Computed values

When WRu2 (space group I41/amd, no. 141) is calculated with GGA-PBEsol, the bulk modulus is 334 GPa.